Calculated properties

Br4 Cs1 In1 K2 in I4/mmm, No. 139; DFT (PBEsol) (remark: doubtful: the cell and its end members may not have kept one structure); E_mix (ref. K₃InBr₄ and Cs₃InBr₄, both I4/mmm) 16.07 meV/atom